Computed values

With HSE, we obtain for LiCa2AgCl6 (R3, no. 146) (at 2 GPa) a ΔV/V_0 of -5.660 %. With HSE, we obtain for chalcopyrite CuBSe2 (I-42d, no. 122) (at 6 GPa) a ΔV/V_0 of -5.444 %. With r2SCAN+rVV10, we obtain for InB2N3 (P6_3/m, no. 176) (at 2 GPa) a ΔV/V_0 of -3.906 %. With HSE, we obtain for ordered Ba0.5Sr0.5Se0.75Te0.25 (I4/mmm, no. 139) (at 2 GPa) a ΔV/V_0 of -4.662 %. Calculations on AuAlTi2O6 (P4/mmm, no. 123) (at 12 GPa) with r²SCAN yield a ΔV/V_0 of -5.397 %. With HSE06+D3, we obtain for SiH8 (I-4m2, no. 119) (at 2 GPa) a ΔV/V_0 of -24.84 %. Calculations on Al6Se5S (P3m1) (at 0.5 GPa) with HSE06+D3 yield a ΔV/V_0 of -2.321 %. Calculations on Ba3NbFe2S9 (P-3m1, no. 164) (at 2 GPa) with r²SCAN yield a ΔV/V_0 of -2.829 %. Calculations on Ba4O3 (R-3m) (at 2 GPa) with r²SCAN yield a ΔV/V_0 of -4.159 %. With HSE, we obtain for Al2GeS (I-42d, no. 122) (at 6 GPa) a ΔV/V_0 of -7.195 %. With r2SCAN+D3(BJ), we obtain for ordered Ga0.625Al0.375Se0.625S0.375 (P3m1, no. 156) (at 1.5 GPa) a ΔV/V_0 of -4.164 %. Calculations on Ta7Co6 μ phase (at 1.5 GPa) with r²SCAN yield a ΔV/V_0 of -0.604 %. With HSE, we obtain for In2Al4As5Sb (P3m1, no. 156) (at 4 GPa) a ΔV/V_0 of -5.277 %. Calculations on Ti5WCo4 (P4/mmm, no. 123) (at 5 GPa) with r²SCAN yield a ΔV/V_0 of -2.448 %. Calculations on Ti2ZrRuN4 (P-6m2) (at 3 GPa) with r²SCAN yield a ΔV/V_0 of -1.196 %. Calculations on ZnGaAlS4 (I-4, no. 82) (at 0.5 GPa) with r²SCAN yield a ΔV/V_0 of -0.963 %.